Computed values

reaction AlH(acac)* → Al(acac)* + H* on Ir(111), acac: acetylacetonate by harmonic transition-state theory on optB88-vdW//rev-vdW-DF2 (remark: the same calculation in rev-vdW-DF2 missed its lab check on barriers; a stray imaginary mode, so a lower structure may lie near; no saddle was found on the path) -> log₁₀ of the forward rate constant kf (s⁻¹) at 200 °C 12.4, log₁₀ of the forward rate constant kf (s⁻¹) at 300 °C 12.8, log₁₀ of the forward rate constant kf (s⁻¹) at 400 °C 12.9, log10(k_rev/s⁻¹) at 300 °C, per site at unit coverages 13.1
CCHCCCH(C)O* dissociation into CCHCC* and CCHO* on Ru(10-15) by harmonic transition-state theory on RPBE//rev-vdW-DF2 -> log₁₀ of the forward rate constant kf (s⁻¹) at 200 °C 8.3, log₁₀ of the forward rate constant kf (s⁻¹) at 300 °C 9.2, log₁₀ of the forward rate constant kf (s⁻¹) at 400 °C 9.9, log10(k_rev/s⁻¹) at 300 °C, per site at unit coverages -3.1
surface reaction CH₂CH* → CH₂* + CH* on the N termination of ε-phase TaN(10-11) by harmonic transition-state theory on rev-vdW-DF2 (remark: this method missed its lab check on barriers) -> log₁₀ of the forward rate constant kf (s⁻¹) at 200 °C 1.4, log₁₀ of the forward rate constant kf (s⁻¹) at 300 °C 3.5, log₁₀ of the forward rate constant kf (s⁻¹) at 400 °C 5.1, log10(k_rev/s⁻¹) at 300 °C, per site at unit coverages -2.4
SiCl₂OC(CH₃)(CHC(CH₃)(O))(ads) → SiClOC(CH₃)(CHC(CH₃)(O))(ads) + Cl(ads) on NiSi(111) (Ni/Si-terminated) by harmonic transition-state theory on rev-vdW-DF2 (remark: this method missed its lab check on barriers; the surface itself rearranges) -> log₁₀ of the forward rate constant kf (s⁻¹) at 200 °C 5.9, log₁₀ of the forward rate constant kf (s⁻¹) at 300 °C 7.1, log₁₀ of the forward rate constant kf (s⁻¹) at 400 °C 7.9, log10(k_rev/s⁻¹) at 300 °C, per site at unit coverages 5.2
the reaction N2H4* → NH2NH* + H* on Rh(111) precovered with 4.0 NH per nm², 1.01 nm² cell by harmonic transition-state theory on optB88-vdW//rev-vdW-DF2 (remark: the same calculation in rev-vdW-DF2 missed its lab check on clean surfaces' barriers) -> log₁₀ of the forward rate constant kf (s⁻¹) at 200 °C 4.7, log₁₀ of the forward rate constant kf (s⁻¹) at 300 °C 6.0, log₁₀ of the forward rate constant kf (s⁻¹) at 400 °C 6.9, log10(k_rev/s⁻¹) at 300 °C, per site at unit coverages 5.1
BH₂OC(CH₃)(CHC(CH₃)(O))* → acac* + BH₂* on Mo(110), acac: acetylacetonate by harmonic transition-state theory on RPBE//rev-vdW-DF2 -> log₁₀ of the forward rate constant kf (s⁻¹) at 200 °C 8.5, log₁₀ of the forward rate constant kf (s⁻¹) at 300 °C 9.4, log₁₀ of the forward rate constant kf (s⁻¹) at 400 °C 10.1, log10(k_rev/s⁻¹) at 300 °C, per site at unit coverages 3.1, log10 of the probability of reaction per surface impingement from the gas at 300 °C 0.0
AlH(CH₃)₂I* → AlH(CH₃)I* + CH₃* on Al-terminated θ-CuAl₂(001) by harmonic transition-state theory on optB88-vdW//rev-vdW-DF2 (remark: the same calculation in rev-vdW-DF2 missed its lab check on barriers) -> log₁₀ of the forward rate constant kf (s⁻¹) at 200 °C 4.0, log₁₀ of the forward rate constant kf (s⁻¹) at 300 °C 5.3, log₁₀ of the forward rate constant kf (s⁻¹) at 400 °C 6.2, log10(k_rev/s⁻¹) at 300 °C, per site at unit coverages 3.9
reaction Mo((CH3)3CN)2(N(CH3)2)2(NH3)* → Mo((CH3)3CN)2(N(CH3)2)2* + NH3* on Mo/N-terminated β-Mo2N(001) by harmonic transition-state theory on r2SCAN+rVV10//rev-vdW-DF2 (remark: the same calculation in rev-vdW-DF2 missed its lab check on barriers; the program warned about an electronic state) -> log₁₀ of the forward rate constant kf (s⁻¹) at 200 °C 8.7, log₁₀ of the forward rate constant kf (s⁻¹) at 300 °C 9.8, log₁₀ of the forward rate constant kf (s⁻¹) at 400 °C 10.5, log10(k_rev/s⁻¹) at 300 °C, per site at unit coverages 0.4
reaction Al(N(CH3)2)2* → Al(N(CH3)2)* + N(CH3)2* on Al-terminated RuAl(100) by harmonic transition-state theory on optB88-vdW//rev-vdW-DF2 (remark: the same calculation in rev-vdW-DF2 missed its lab check on barriers) -> log₁₀ of the forward rate constant kf (s⁻¹) at 200 °C 3.8, log₁₀ of the forward rate constant kf (s⁻¹) at 300 °C 5.5, log₁₀ of the forward rate constant kf (s⁻¹) at 400 °C 6.6, log10(k_rev/s⁻¹) at 300 °C, per site at unit coverages 9.3
decomposition of surface-bound SiI₂(CH₃)₂ to surface-bound SiI(CH₃)₂ and iodine adatom on Cu(111) by harmonic transition-state theory on rev-vdW-DF2 (remark: this method missed its lab check on barriers) -> log₁₀ of the forward rate constant kf (s⁻¹) at 200 °C 8.3, log₁₀ of the forward rate constant kf (s⁻¹) at 300 °C 9.1, log₁₀ of the forward rate constant kf (s⁻¹) at 400 °C 9.7, log10 of the probability of reaction per surface impingement from the gas at 300 °C -1.5
the reaction SiClF2* → SiClF* + F* on Si-terminated NbSi2(10-12) by harmonic transition-state theory on RPBE//rev-vdW-DF2 -> log₁₀ of the forward rate constant kf (s⁻¹) at 200 °C 11.3, log₁₀ of the forward rate constant kf (s⁻¹) at 300 °C 11.6, log₁₀ of the forward rate constant kf (s⁻¹) at 400 °C 11.7, log10(k_rev/s⁻¹) at 300 °C, per site at unit coverages 12.6
the reaction Mo((CH3)3CN)2(N(CH3)2)* → Mo((CH3)3CN)2* + N(CH3)2* on Si-terminated hexagonal MoSi2(10-11) by harmonic transition-state theory on rev-vdW-DF2 (remark: this method missed its lab check on barriers) -> log₁₀ of the forward rate constant kf (s⁻¹) at 200 °C 9.9, log₁₀ of the forward rate constant kf (s⁻¹) at 300 °C 10.5, log₁₀ of the forward rate constant kf (s⁻¹) at 400 °C 10.9, log10(k_rev/s⁻¹) at 300 °C, per site at unit coverages 6.1